First-principles data

We ran RPBE-D3(0) on r²SCAN+rVV10 geometries on a single Se atom on freestanding graphene with a pore formed by removing one C₆ ring and replacing the 6 edge atoms with O (remark: r2SCAN+rVV10 missed the one such barrier measured; partly strain, at r2SCAN+rVV10's lattice constant) and found that its ΔE from the free atom to the saddle point for through-sheet diffusion is 0.44 eV.